Computed values

| Compound | Space group | Case | Functional | Result |
|---|---|---|---|---|
| Mg2ZnO3 | P-3m1, trigonal | - | a thermal average over PBEsol's bands (fitted to HSE06's) | electrons' conductivity mass on HSE06's bands 0.344 mₑ |
| BaO3 | P-421m | carriers: electrons | a thermal average over PBEsol's bands (fitted to HSE06's) | electrons' conductivity mass on HSE06's bands 0.905 mₑ |
| CdBeSe2 | Pna21, orthorhombic | - | a thermal average over PBEsol's bands (fitted to HSE06's) | electrons' conductivity mass on HSE06's bands 0.202 mₑ |
| 4H-ZnS | P63mc | - | a thermal average over PBEsol's bands (fitted to HSE06's) | electrons' conductivity mass on HSE06's bands 0.211 mₑ |
| ZnGa2GeN4 | Pmn21, orthorhombic | carriers: electrons | a thermal average over PBEsol's bands (fitted to HSE06's) | electrons' conductivity mass on HSE06's bands 0.217 mₑ |
| cadmium telluride | - | carriers: both | a thermal average over PBEsol's bands (fitted to HSE06's, with spin-orbit coupling) | electrons' conductivity mass on HSE06's bands 0.103 mₑ; holes' conductivity mass on HSE06's bands 0.557 mₑ |
| ordered Sr0.75Ca0.25O | Cmmm, orthorhombic | carriers: electrons | a thermal average over PBEsol's bands (fitted to HSE06's) | electrons' conductivity mass on HSE06's bands 0.576 mₑ |
| ordered Sc0.5Ga0.5N | Pmc21, orthorhombic | - | a thermal average over PBEsol's bands (fitted to HSE06's) | electrons' conductivity mass on HSE06's bands 0.316 mₑ |
| HgCd2S3 | Cc | - | a thermal average over PBEsol's bands (fitted to HSE06's) | electrons' conductivity mass on HSE06's bands 0.149 mₑ |
| CdSc2S4 thiospinel | - | carriers: electrons | a thermal average over PBEsol's bands (fitted to HSE06's) | electrons' conductivity mass on HSE06's bands 0.326 mₑ |
| ordered Mg0.25Zn0.75Se | I-42m, tetragonal | - | a thermal average over PBEsol's bands (fitted to HSE06's) | electrons' conductivity mass on HSE06's bands 0.163 mₑ |
| CuMg2AlSe4 | I-42m, tetragonal | - | a thermal average over PBEsol's bands (fitted to HSE06's) | electrons' conductivity mass on HSE06's bands 0.195 mₑ |
| BaCeN2 | P63/mmc | - | a thermal average over PBEsol's bands (fitted to HSE06's) | electrons' conductivity mass on HSE06's bands 0.545 mₑ |
| Zn3BeTe4 | I-42m, tetragonal | carriers: both | a thermal average over PBEsol's bands (fitted to HSE06's, with spin-orbit coupling) | electrons' conductivity mass on HSE06's bands 0.219 mₑ; holes' conductivity mass on HSE06's bands 0.484 mₑ |
| KZnP | P63/mmc, hexagonal | - | a thermal average over PBEsol's bands (fitted to HSE06's) | electrons' conductivity mass on HSE06's bands 0.220 mₑ |
| InAlO3 | P63/mmc | - | a thermal average over PBEsol's bands (fitted to HSE06's) | electrons' conductivity mass on HSE06's bands 0.306 mₑ; holes' conductivity mass on HSE06's bands 1.871 mₑ |